First-principles data

Formula	Case	Functional	Clamped-ion piezoelectric constant e33 [C/m²]	Internal-strain part of the piezoelectric constant e33 [C/m²]	Clamped-ion elastic constant C33 [GPa]
polar Pca2₁ phase of ZrO2 with 6.25 cat.% Y and Cl on 3.12% of anion sites	stress-free, one quasi-random Zr30Y2O62Cl2 cell, single domain, axis 1 the long one and 3 along the polarization as counted from fluorite	r²SCAN+rVV10	0.60	-2.56	400
(Ca, Hf)-codoped w-Al0.67Sc0.33N with Ca on 4.17% and Hf on 4.17% of cation sites	stress-free, one quasi-random Al28Sc16Hf2Ca2N48 cell, single domain	r²SCAN+rVV10	-0.50	3.08	348